Computed values

We ran HSE06 ΔSCF on r2SCAN+rVV10 geometries on a surface N atom (bonded to 2 Si, and to In of the adsorbate; 0.3 Å below the adsorbate-free surface's top heavy atom; one of 3 alike) beside reacted InMe3 (split into In (on N) and 3 × CH3 (on Si)) on pristine (0001) facet of β-phase Si3N4 (adsorbate coverage of 0.67 per nm²) (remark: its lab check passed, but had no case like this; the surface is metastable, as it has a lower form; other products may be lower) and found that its core-level N 1s binding energy (from the vacuum level of the adsorbate-free surface, calibrated to one measured line) is 402.25 eV and its core-level N 1s binding-energy shift (relative to the substrate's own line) is -0.41 eV. We ran transition-state theory on ωB97M-V//PBE0-D3(BJ) on the gas-phase reaction AsH2(OEt) → AsH3 + MeCHO (remark: not checked against measurements) and found that its log10 of the high-pressure rate constant in s⁻¹ (200 °C) is -18.1, its log10 of the high-pressure rate constant in s⁻¹ (300 °C) is -12.6 and its log10 of the high-pressure rate constant in s⁻¹ (400 °C) is -8.7. When the gas-phase dissociation CF3SH⁺ → CF3⁺ + SH (parent molecule: trifluoromethanethiol) is calculated with ωB97M-V//ωB97X-D3(BJ) (remark: not checked against measurements), the dissociation energy at 0 K is 1.62 eV. We ran rev-vdW-DF2 on the elementary step Mo(C2H5)Br3* + H* → MoBr3* + C2H6* on Mo(110) (remark: a reactant or product has no intact minimum; further bonds break past the saddle) and found that its Mo-C distance in the transition state (breaking bond) is 2.30 Å, its C-H distance in the transition state (forming bond) is 1.41 Å, its magnitude of the transition state's imaginary frequency (rigid slab) is 776 cm-1, its net Bader charge on the adsorbate in the transition state is -1.17 e and its zero-point correction to the forward barrier is 0.01 eV. We ran rev-vdW-DF2 on the decomposition of chemisorbed or physisorbed HCO to surface-bound CO and H on Al/Ni-terminated NiAl(110) (remark: not checked against measurements) and found that its reaction energy (each species adsorbed separately) is -0.51 eV. When the v(N) defect in hexagonal BN (at the measured lattice, charge 0, spin 1/2, about Cs symmetry, nucleus: B with 2 N at 1.44 Å, with the most spin) is calculated with HSE (remark: in a test radical the isotropic part was over 25% off the all-electron value), the principal ¹¹B hyperfine value (smallest in size) is 251 MHz, the principal ¹¹B hyperfine value (middle in size) is 251 MHz, the principal ¹¹B hyperfine value (largest in size) is 311 MHz and the core-polarization part of the isotropic ¹¹B hyperfine coupling is -19.4 MHz. We ran transition-state theory on HSE06-D3(BJ)//r2SCAN+rVV10 on the reaction [C6H5N]H* + MoCp2H2 → [C6H5N]MoH(C5H5)2* + H2 (MoCp2H2 = bis(cyclopentadienyl)dihydridomolybdenum) at a full inhibitor layer of aniline (bound by aniline + OH* → C6H6N* + H2O; 4.5 per nm²) on amorphous Al2O3 with 7.2 OH/nm² (10 Pa gas pressure, 1.11 nm² cell) (remark: not checked against measurements; from a constrained structure, not a true saddle; one patch of a glass that a learned potential made; the slab has a lower form; with estimated vibrations) and found that its Arrhenius activation energy of the reaction from the adsorbed state (250 °C) is 6.52 eV, its log10 of the rate constant of the reaction from the adsorbed state in s⁻¹ (250 °C) is -50.6 and its log10 of the reaction probability per collision (250 °C) is -63.4. When the Sn(Ga)–Li(Zn) complex in ZnGaInO4 (space group P2/m) (no cation disorder, lowest-energy defect geometry at each charge) is calculated with HSE (remark: not checked against measurements), the change in formation energy at a hydrostatic volume change of -1.5% (charge 0) is 81 meV, the change in formation energy at a hydrostatic volume change of +1.5% (charge 0) is -86 meV, the change in formation energy at -2% biaxial strain in the (001) plane (charge 0) is 102 meV, the change in formation energy at +2% biaxial strain in the (001) plane (charge 0) is -84 meV, the change in formation energy at -1% strain under uniaxial stress along [100] (charge 0) is 17 meV and the change in formation energy at +1% strain under uniaxial stress along [100] (charge 0) is -18 meV.